When the band of the O-H stretch of hydrogen-bonded OH bonded to Si (the 3rd highest in wavenumber of 3 such; one mode per cell) at the reacting site before the step O-H* + (O)2Hf(NEtMe)2* → (O)3Hf(NEtMe)* + HNEtMe (earlier: Hf(NEtMe)4 binds at O-H and loses NEtMe as HNEtMe, then the grafted group loses NEtMe as HNEtMe to another O-H) on amorphous SiO2 with 4.1 OH per nm² (1.5 nm² cell) is calculated with PBEsol (remark: not checked against measurements; one small patch, and a learned potential made the glass), the infrared intensity (per cell, field normal to the surface) is 0.1 km/mol.

When an O atom (bonded to 3 Ga; 2.82 Å from the defect) at an O vacancy with one H 2.6 Å away (charge -1; as H on metal; the missing O was bonded to 1 In and 2 Ga; the metals nearest to the vacant site are Ga at 1.4 Å, In at 1.9 Å, Ga at 2.1 Å, Zn at 3.1 Å and Ga at 3.4 Å) in a-InGaZnO (In:Ga:Zn = 1:4:1) is calculated with r2SCAN (remark: not checked against measurements; a learned potential made the glass; metals trap two of the electrons, and in HSE06 such forms are almost never as stable as charge +1; without the cell's charged background, about 0.2 eV higher per unit of positive charge; with the core hole its sign may differ), the initial-state O 1s binding-energy shift (relative to its element's mean in the defect-free film) is -0.50 eV and the initial-state O 1s binding-energy shift (relative to the same atom without the defect) is -0.30 eV.